Simulation summary

Formula  Symmetry  System  Theory  Remark  Result
cubic Mo3Si  Pm-3n  Y_Mo  r2SCAN  -  Y Bader charge 1.20 e; local magnetic moment on Y 0 Bohr magnetons; relaxation volume ΔV_rel 8.6 Å3; minimum Y-Mo distance 2.50 angstrom; minimum Y-Si distance 2.80 angstrom
first intermediate species in the splitting of the Si–O linkage of Si(OSiH3)(OH)2–OSiH3 (a molecular cluster model of SiO2) by H3PO4 attack in water  -  2 further explicit waters, etchant at 1 mol/L, associative path; at this point: adduct  B3LYP-D4/C-PCM  -  Si–O_LG distance (LG: leaving group) 1.714 angstrom
Al(CH3)2/D0_23-ZrAl3(110) (Al-terminated)  -  -  rev-vdW-DF2  some starts fell apart, so it may be short-lived  net atoms-in-molecules (AIM) charge of the adsorbate -0.52 e; ΔWF on adsorption, 1.47 nm² per adsorbate -0.12 eV; highest harmonic vibrational frequency of the adsorbate 2999 cm⁻¹
trigonal Nb2N  P-31m  manganese diffusion by exchange with a vacancy, on Nb's site, paired with a vacancy of Nb, rich limits set by the pure elements or spontaneous vacancies, ignoring other compounds  r2SCAN  this method missed its lab check; diffusion in real samples may be far faster  diffusion activation energy at the equilibrium vacancy concentration under Nb-rich conditions 5.77 eV; diffusion activation energy at the equilibrium vacancy concentration under N-rich conditions 4.19 eV
α-Al2O3  R-3c  Hf_Al–F_O pair, charge -1, spin 1/2, about C1 symmetry, nucleus: Hf with 5 O at 2.05 to 2.37 Å and 1 F at 2.11 Å, part of the defect and with the most spin  HSE06  hardly checked against measurements for such a metal; the orbital term is left out, and may be large; the isotropic part lacks core polarization  ¹⁷⁷Hf isotropic hyperfine parameter a_iso 16.2 MHz; ¹⁷⁷Hf dipolar HFC A_dip (A∥ = A_iso + 2A_dip) -17.6 MHz
aminated monoclinic HfO2(001) slab with 3.8 NH2 and 3.8 OH per nm², both in bridge sites  -  Cl atom (bonded to Cl, and to N and Hf of the surface) of intact adsorbed Cl2, coverage 0.95 per nm²  r2SCAN ΔSCF on r2SCAN+rVV10 geometries  not checked against measurements; the surface is metastable, as it has a lower form; at best metastable, as a reacted form is lower; a bond of the surface opens  initial-state part of the Cl 2p3/2 XPS chemical shift relative to chlorine bonded to one neighboring chlorine in Cl2 vapor -1.23 eV
bixbyite Y2O3  -  Hf_Y, on the Y site with 6 O neighbours at a mean 2.28 Å, net spin 0 μB at charge +1 and 1 μB at charge 0, in a metastable form at charge +1  r2SCAN  the host also self-traps holes; from an extrapolated curve; such barriers missed their lab check, and real ones can be far lower  non-radiative hole-capture barrier by Marcus theory, starting from charge state 0 2.02 eV
reactant complex of the gas-phase insertion NbH3Cp2 + SiF2 → NbH2(SiHF2)Cp2  -  singlet  ωB97M-V//ωB97X-D3(BJ)  not checked against measurements  enthalpy change from the free reactants at 298 K -47.7 kJ mol⁻¹
otherwise clean GaAs(001)-β2(2×4) surface  -  reaction PH2* + H* → PH* + H2(g) (elimination from an adsorbed fragment; the group's H leaves with the other site's H) at a threefold atom at the trench's edge and the dimer atom that it bears (Ga-PH2 and As-H), 2.55 nm² cell  HSE06-D3(BJ)//r2SCAN+rVV10  not checked against measurements  best-site reaction energy, products separated 0.97 eV
loss of one O atom from adsorbed MoO2Br2 to the Mo(321) surface, leaving MoOBr2* and O*, at an oxygen precoverage of 10.8 atoms per nm²  -  1.11 nm² cell  rev-vdW-DF2  the barrier may be too high, as the path starts above the reactants' lowest state; the saddle has no imaginary mode on a rigid slab; the surface itself rearranges; the layer rearranges into a higher form than its reference, and a lower one may exist  r(Mo···O) of the scissile bond in the transition structure 2.95 angstrom; net adsorbate charge at the transition state from Bader analysis -2.04 e; ZPE difference between transition state and initial state 0.00 eV
cubic ordered Mg0.25Zn0.75Se  P-43m  Bi_Zn, an ordered alloy, with the pure elements as reservoirs  HSE06  a lower state may be missing; not checked against measurements  midgap formation energy 2.28 eV; preferred defect charge q with the electron chemical potential at mid-gap 1 e; formation energy (charge +2, Fermi level at VBM) 0.95 eV; formation energy (charge +1, Fermi level at VBM) 0.96 eV; formation energy (charge 0, Fermi level at VBM) 3.14 eV; formation energy (charge -1, Fermi level at VBM) 5.74 eV
ion-pair production in the gas phase (e + TaCl4(OSiH3) → TaCl3(OSiH3)⁺ + Cl⁻ + e)  -  -  CCSD(T)//ωB97X-D3(BJ)  not checked against measurements  E_th (thermochemical, 0 K) 6.81 eV
amorphous Ga-Zn oxide (Ga:Zn = 2:1)  -  Ga atom (bonded to 4 O; 3.98 Å from the defect) at an O vacancy holding one H (charge -1; as H on metal; the missing O was bonded to 3 Ga; nearest metals Ga at 1.7 Å, Ga at 1.8 Å, Ga at 2.2 Å, Zn at 2.9 Å and Ga at 3.1 Å)  r2SCAN  such values missed their lab check; a learned potential made the glass; metals trap two of the electrons  gallium-71 quadrupolar coupling C_Q 15.3 MHz; asymmetry η_Q of the quadrupole coupling tensor 0.55
clean Si(100)-p(2×2) (buckled dimers) + 0.8 HBr/nm²  -  recoil ejection of SiH from the surface, kick along the outward normal to the group SiH as a whole, which has 3 Si-Si bonds to the surface and whose Si lies 2.02 Å below the highest atom, 1.18 nm² cell at 0 K, one trajectory after a recoil of 8.174 eV  r2SCAN molecular dynamics  -  SiH height at 100.93 fs relative to its initial position 3.53 angstrom; SiH height at 127.48 fs relative to its initial position 4.00 angstrom; SiH height at 161.19 fs relative to its initial position 4.52 angstrom; SiH height at 198.42 fs relative to its initial position 5.00 angstrom; SiH height at 260.73 fs relative to its initial position 5.50 angstrom
InAl3As4  P-43m  O on As's site, an ordered alloy  r2SCAN with HSE06 band edges  this method missed its lab check on levels  no-phonon line energy for hole trapping by the defect in charge state 0 1.20 eV; Franck–Condon shift for hole capture at charge 0 0.73 eV; average phonon energy ⟨ħω⟩ for hole trapping at a defect of charge 0 23 meV; HR factor S, lower limit (h⁺ capture, charge state 0) 31.8; crossing-point barrier for nonradiative multiphonon hole capture by the center in charge state 0 0.08 eV
the reaction Co(iPr-amd)2* → Co(CH3CH(CH2)NC(CH3)NCH(CH3)CH3)(iPr-amd)* + H* on Co/Si-terminated CoSi(100) precovered with 0.6 iPr-amd per nm²  -  1.56 nm² cell, iPr-amd: N,N'-diisopropylacetamidinate  rev-vdW-DF2  this method missed its lab check on clean surfaces' barriers; the barrier may be far too high, as the path may not begin at the reactant's lowest pose; the clean surface was searched harder than the layer; it binds differently on the clean surface  transition-state energy relative to that on the clean surface, both referenced to the gas phase 2.34 eV
β-Si3N4(0001) with 6.0 NH2 and 6.0 NH per nm²  -  band of the Si-N stretch of NH2 bonded to Si (3 modes per cell) at the reacting site before the step N-H* + Ru(EtCp)(dmpd) → N-Ru(EtCp)* + Hdmpd (dmpd = 2,4-dimethylpentadienyl), 1.5 nm² cell  rev-vdW-DF2  -  average interatomic distance in the bonds that stretch 1.741 angstrom
the aqueous oxidation of the Ge-Ge bond of GeH(GeH3)(OH)-GeH3 (a cluster model of germanium) by H2SO5  -  3 further explicit waters, etchant at 1 mol/L, its parts already together, multistep oxidation  PBE0-D3(BJ)/SMD//B3LYP-D4  this method missed its lab check; B3LYP-D4 and ωB97M-V disagree, so the saddle may be misplaced; ωB97M-V's barriers for Ge and SiGe are far above those from measured etch rates  activation free energy at 25 °C (largest rise from the reactants or any earlier minimum) 88.9 kJ mol⁻¹; log10 of the pseudo-first-order Eyring rate constant per bond in s⁻¹ at 25 °C and 1 mol/L preassociated etchant -2.8
(10-10) face of α-quartz SiO2 carrying 7.6 vicinal silanol groups per nm²  -  etch step (*O)2Si(OH)2 + H2O(g) + H2O(g) → (*O)Si(OH)3 + *OH + H2O(g) (H2O breaking the Si-O back bond, with a second H2O as the proton's relay; once the site has reacted with 1 H2O), 1.31 nm² cell  HSE06-D3(BJ)//r2SCAN+rVV10  not checked against measurements; a better way to the gas may need less  desorption energy of the gas-phase product 0.45 eV
amorphous In-Ga oxide (In:Ga = 1:2)  -  In atom (bonded to 6 O; 3.31 Å from the defect) at interstitial H (charge -1; as H on metal; nearest metals Ga at 1.7 Å, In at 1.9 Å, Ga at 3.0 Å, Ga at 3.3 Å and In at 3.3 Å)  HSE06 on r2SCAN geometries  such values missed their lab check, which had only other elements; a learned potential made the glass; usually not the lowest form at this charge  QCC C_Q for In-115 -315 MHz
amorphous InGaZnO4 with 6.9 OH per nm²  -  surface O atom (bonded to Ga and In, and to Sn of the adsorbate; 0.4 Å below the adsorbate-free surface's top heavy atom) beside the adsorbed product of the step O-H* + O-Sn(NMe2)3* → (O)2Sn(NMe2)2* + HNMe2 (earlier: Sn(NMe2)4 binds at O-H and loses NMe2 as HNMe2), coverage 0.86 per nm²  r2SCAN ΔSCF on r2SCAN+rVV10 geometries  its lab check passed, but had no case like this; one small patch, and a learned potential made the glass; the surface is metastable, as it has a lower form; the product may have lower forms  O 1s binding energy (referenced to the vacuum level of the adsorbate-free surface, calibrated to one measured line) 535.11 eV; oxygen 1s core-electron binding energy shift (ΔCEBE) from the same level in the substrate 0.57 eV; initial-state contribution to the O 1s core-level shift relative to the substrate peak 0.38 eV; final-state term of ΔE_B(O 1s) relative to the substrate peak 0.19 eV
clean InN (10-10) facet  -  reaction Ga(C2H5)3(g) → Ga(C2H5)2* + C2H5* (dissociative adsorption; Ga(C2H5)2 goes to the N atom and C2H5 to the In atom) at two bonded surface atoms (bare In and bare N), 1.61 nm² cell  RPBE//r2SCAN+rVV10  not checked against measurements  ΔE_ads before reaction (negative if bound) -0.29 eV; reaction energy from separated reactants to product -1.13 eV
(0001) face of hexagonal-phase La2O3 after hydroxylation, with OH at an areal density of 10.0 nm⁻²  -  Cl atom (bonded to 3 La of the surface; accepting an H bond from O) of reacted SiHCl3 (split into Cl2HSi (on O) and Cl (on La)), coverage 0.83 per nm²  r2SCAN ΔSCF on r2SCAN+rVV10 geometries  its lab check passed, but had no case like this; one of several forms of this termination; the surface is metastable, as it has a lower form; other products may be lower; a little less sure, as it converged slowly  Cl 2p3/2 binding energy (referenced to the vacuum level of the adsorbate-free surface, calibrated to one measured line) 201.67 eV
interstitial carbon near the 4H-SiC(1-100)/SiO2 interface  -  1.1 Å into the amorphous SiO2 from interface 1, bonded to 1 C + 1 O at charge +2, bonded to 1 O + 2 Si at charge -2, Fermi level at the VBM of 4H-SiC, against graphite  HISS  one site in one model; includes a wider rearrangement of the stack; its rebonding leaves an atom further out short of a bond; the defect moves or rebonds away from this site; its depth differs with its charge; not checked against measurements  defect formation energy in charge state +1 2.10 eV